Ti on the Ga site (TiGa) in zinc-blende GaAs (charge 0, spin 1/2, about D2d symmetry, nucleus: Ti with 4 As at 2.51 to 2.52 Å, part of the defect and with the most spin) was studied in PBEsol on HSE06 geometries (remark: transition-metal guests' couplings missed their lab check; a mean over unlike nuclei or directions; another electronic state than HSE06's; much of the isotropic part may be the PAW potential's error; the orbital term is left out, and may be large), where its isotropic ⁴⁷Ti hyperfine coupling a equals 15.5 MHz.
A Ti–H defect pair (Ti_Ga–H_i) in β-Ga2O3 (charge +1, spin 1/2, on the Ga site with 6 O at a mean 2.00 Å, about C1 symmetry, nucleus: Ti with 6 O at 1.95 to 2.21 Å, part of the defect and with the most spin) was studied in PBEsol on HSE06 geometries (remark: transition-metal guests' couplings missed their lab check; much of the isotropic part may be the PAW potential's error; the orbital term is left out, and may be large), where its isotropic ⁴⁷Ti hyperfine coupling a equals 27.7 MHz.
Zn on Ti's site in tetragonal SrTiO3 (I4/mcm) (charge -1, spin 1/2, about C1 symmetry, nucleus: Ti with 6 O at 1.86 to 2.04 Å, 1.96 Å from the atom with the most spin) was studied in HSE06 (remark: this charge is never the stable one; some of the distortion may be the host's own), where its isotropic ⁴⁷Ti hyperfine coupling a equals 4.41 MHz, its axial ⁴⁷Ti hyperfine coupling b (A∥ = a + 2b) equals 0.21 MHz, its quadrupole coupling eQVzz/h of ⁴⁷Ti equals 22.0 MHz, its field-gradient asymmetry η equals 0.59, its net spin on the atom (in its Voronoi cell) equals -0.036 electrons and its net s spin on the atom (in its PAW sphere) equals -0.002 electrons.
Within r2SCAN on HSE06 geometries, Ru on the Ti site (RuTi) in rutile TiO2 (charge +2, spin 1, about C2 symmetry, nucleus: Ti with 6 O at 1.83 to 2.12 Å, 3.04 Å from the atom with the most spin, mean of 2 alike) (remark: hardly checked against measurements for such a metal; in a test radical the isotropic part was over 25% off the all-electron value) is found to have an isotropic ⁴⁷Ti hyperfine coupling a of -5.83 MHz and an axial ⁴⁷Ti hyperfine coupling b (A∥ = a + 2b) of -0.78 MHz.
Within DD-PBE0 on HSE06 geometries, a F–Ti defect pair (FO–TiHf) in HfZrO4 (Pc, monoclinic) (polar orthorhombic phase, Hf and Zr in alternate (001) planes, charge 0, spin 1/2, on the O site with 2 Hf and 1 Zr at a mean 2.11 Å, about C1 symmetry, nucleus: Ti with 6 O at 2.02 to 2.43 Å and 1 F at 2.15 Å, part of the defect and with the most spin) (remark: transition-metal guests' couplings missed their lab check; much of the isotropic part may be the PAW potential's error; the orbital term is left out, and may be large) is found to have an isotropic ⁴⁷Ti hyperfine coupling a of 45.2 MHz.